DFT results

When a LiScIrSb(110) slab (F$\bar{4}$3m) (4.5-Å-thick slab) is calculated with r2SCAN, the work function φ is 2.5 eV.
We ran r2SCAN on a Cd$_{S}^{0}$ center (site 1 of 4) in Cd$_4$SnS$_4$Se (R3m) (vs. pure elements, 30 atoms/cell) and found that its E$_f$ is 3.5 eV.
When Si substituting for N (site 2 of 4) in AlB2N2P (P3m1) (6.25% Si) is calculated with MGGAC, the density of electronic states g(E) within roughly 0.4 eV on either side of the Fermi level is 0.077 states/eV per atom.
We ran r2SCAN+D3(BJ)-ATM+SOC on Hf4C2AsS (P-6m2) and found that its density of electronic states g(E) within roughly 0.4 eV on either side of the Fermi level is 0.325 states/eV per atom.
When a V$_{Zn}^{0}$ center in YCo$_2$Zn (R3m) (vs. pure elements, 32 atoms/cell) is calculated with SOGGA (remark: doubtful: it includes the strain energy of another functional's geometry), the E$_f$ is 1.7 eV.
When an Au$_{Cu}$ center in CoNiCuAl$_2$ (P3m1) (1 in every 6 substituted) is calculated with r2SCAN, the lattice parameter along the a axis is 3.934 Å, the unit-cell parameter c is 4.901 Å, the mean dopant-site bond length (CN = 11) is 2.685 Å and the ΔV$_{atom}$/V$_{atom}$ is 1.483 %.
We ran PET-OMat-S (machine-learned potential) on a BaAgSF(100) slab (P4/nmm) (4.2-Å-thick slab) and found that its surface energy per unit area is 0.5 J m-2.
When PbZnCd$_2$SSe$_3$ (Pm) is calculated with MS2 (remark: doubtful: it includes the strain energy of another functional's geometry), the E$_{form}$ is -0.5 eV atom⁻¹.
We ran OFR2 on a V$_{Ta}^{0}$ center (14-fold site) in Ta$_3$W$_4$ (I4/mmm) (35-atom supercell) and found that its density of electronic states g(E) within roughly 0.4 eV on either side of the Fermi level is 0.660 states/eV per atom.
When Ga substituting for Si in YMn2Si2 (I4/mmm) (25% Ga) is calculated with HSE06, the density of electronic states g(E) within roughly 0.4 eV on either side of the Fermi level is 0.428 states/eV per atom, the spin polarisation in the vicinity of the Fermi level is -11.90 %, the total magnetic moment per cell is 13.95 μ_B and the largest single-site spin moment (m$_{max}$) is 3.567 μ_B.
We ran SevenNet-0 (machine-learned potential) on Al substituting for Zn (5-fold site) in Sr3Ag3Zn8 (C2/m) (1 in 16) and found that its substitution energy E$_{sub}$ is -0.1 eV.
We ran r2SCAN on Ba$_5$CrN$_5$ (C2/m) and found that its lattice parameter along the a axis is 10.59 Å, its unit cell dimension b is 11.73 Å and its unit-cell parameter c is 9.460 Å.
We ran PBEsol on the (101) surface of Li4IrO4 (I4/m) (9.8 Å film) (remark: not the ground state) and found that its electron affinity is 3.6 eV.
When a Rh$_3$Cu(11$\bar{2}$0) slab (R$\bar{3}$m) (6.7-Å-thick slab) is calculated with LDA, the density of electronic states g(E) within roughly 0.2 eV on either side of the Fermi level is 1.590 states/eV per atom.
When Y3NiTe (P21/m) is calculated with HSE06, the volume is 26 Å^3/atom.
When a V$_{Ta}^{0}$ center (next to 6 Se) in TaWSSe$_3$ (P3m1) (36-atom supercell) is calculated with v2-sregTM, the density of electronic states g(E) within roughly 0.4 eV on either side of the Fermi level is 0.321 states/eV per atom.
We ran r2SCAN on a Hf$_2$Ni$_2$GaBi(010) slab (I$\bar{4}$2d) (8.5-Å-thick slab) and found that its nearest-neighbor distance averaged over all atoms is 2.491 Å, its distance between the top and bottom atomic planes of the slab is 7.156 Å and its minimum nearest-neighbour distance is 2.450 Å.
We ran SCAN+rVV10 on the (10-10) surface of Y3Rh2PdIn3 (P-62m) (19.4 Å film) and found that its density of electronic states g(E) within roughly 0.2 eV on either side of the Fermi level is 0.671 states/eV per atom.
When an Al$_2$GeO$_5$(001) slab (Cmcm) (9.4-Å-thick slab) is calculated with r2SCAN, the calculated bandgap is 4.7 eV.
When a vanadium substitutional on Fe (8-fold site) in η-Fe$_5$Si$_3$ (1 in every 20 substituted) is calculated with r2SCAN (remark: doubtful), the substitution energy E$_{sub}$ is 0.1 eV.
When a Cs$_2$AgFeCl$_6$(110) slab (Fm$\bar{3}$m) (14.3-Å-thick slab) is calculated with MACE-MPA-0 (machine-learned potential) (remark: not the ground state), the surface energy per unit area is 0.1 J m-2.
When C substituting for N (site 2 of 3) in Al2B4N5P (P1) (1 in 15) is calculated with HSE06+D3(BJ), the calculated width of the largest electronic gap close to E$_F$ is 2.062 eV, the calculated gap between the highest occupied and lowest unoccupied levels is 0.000 eV, the total magnetic moment per cell is 1 μ_B and the largest single-site spin moment (m$_{max}$) is 0.279 μ_B.
When Cu$_2$RuPtZn (C2) is calculated with PBEsol, the E$_{form}$ is 0.0 eV atom⁻¹.
When In2O3 (Ia-3) is measured, the electron affinity is 4.5 eV. When a corundum-type In$_2$O$_3$(0001) slab (4.9-Å-thick slab) is calculated with LAK, the electron affinity is 4.0 eV.